Computed values

HSE run on CuAlPo2 (space group I-42d) finished: calculated bandgap energy = 0.7 eV